DFT results

crystal; symmetry; system; experimental value; functional; vacuum work function [eV]
Cs₂Pt₂In; Ibam, No. 72; (110) facet; -; r²SCAN+rVV10; 1.7
AgCdZnTe₃; P3̄m1, No. 164; (101̄8) facet; -; r²SCAN+rVV10; 5.2
Os₂Ga₅Si; Pnnm, No. 58; (111) facet; -; DFT (r2SCAN); 4.3
ScGeSe₃; Cmc2₁, No. 36; (010) facet; -; r²SCAN+D4; 5.7
Ta₄FeSiB₂; I4/mcm, No. 140; (103) facet; -; DFT (r2SCAN); 4.2
TaNiBe; P4/nmm, No. 129; (100) facet; -; DFT (r2SCAN); 4.6
Ti₃Ge; Cmcm, No. 63; (112) facet; -; DFT (r2SCAN); 4.2
orthorhombic Mo₂C; -; (110) facet; Mo2C (phase not stated): work function = 4.74 eV; DFT (r2SCAN); 3.8
ScNiAl; Pnma, No. 62; (101) facet, no spin; -; DFT (r2SCAN); 3.5
TiV₅C₆; C2/m, No. 12; (131) facet; -; DFT (r2SCAN); 4.1
MgZn2-type KAu₂; -; (0001) facet; -; DFT (r2SCAN); 2.7
GdAl; Pbcm, No. 57; (001) facet; -; DFT (r2SCAN); 3.7
NbP; P6₃/mmc, No. 194; (101̄0) facet; -; DFT (r2SCAN); 3.6
Ni₂CuZn₂Si; P4/mmm, No. 123; (103) facet, no spin; -; DFT (r2SCAN); 4.9
PtIn; P6/mmm; (10-10) surface; -; DFT (r2SCAN); 4.2
Pd₃Al₄Ge; R3̄m, No. 166; (0001) facet; -; DFT (r2SCAN); 4.7
Hf₁₂Re₃Os₆Ag₅; Cmmm, No. 65; (100) facet; -; DFT (r2SCAN); 4.2
Ni₅Ga₂Al; Cmmm, No. 65; (221) facet, no spin; -; DFT (r2SCAN); 4.9
Cs₃Al₁₂O₅N₉; P4̄2m, No. 111; (001) facet; -; r²SCAN+rVV10; 1.8
Hf₂N; I4₁/amd, No. 141; (105) facet; -; DFT (r2SCAN); 3.0
Ca2Cu6P5; I4/mmm; (107) surface; -; DFT (r2SCAN); 4.2
NaTi₂TaN₄; P6₃/mmc, No. 194; (0001) facet; -; DFT (r2SCAN); 2.6
La₃Ru; Pnma, No. 62; (011) facet; -; DFT (r2SCAN); 2.6
Pt₂Te₃; R3̄m, No. 166; (0001) facet; -; rev-vdW-DF2; 4.8
W₂Mo₂C₃; P6₃/mmc, No. 194; (202̄1) facet; -; DFT (r2SCAN); 4.9
CaNi₈Zn₄; I4/mmm, No. 139; (100) facet, no spin; -; DFT (r2SCAN); 4.1
PrNiSn3; Cmmm; (110) surface, no spin; -; DFT (r2SCAN); 4.2
CsZr₃InSb₄; P6/mmm, No. 191; (0001) facet; -; r²SCAN+rVV10; 3.6
Fe₉Zn; R3̄m, No. 166; (011̄8) facet; -; DFT (r2SCAN); 3.8
Ti₃O; P6/mmm, No. 191; (101̄0) facet; -; DFT (r2SCAN); 4.1
ZrTiBi; I4/mmm, No. 139; (001) facet; -; r²SCAN+rVV10; 3.2
Pd2Bi3; P63/mmc; (0001) surface; -; DFT (r2SCAN); 4.1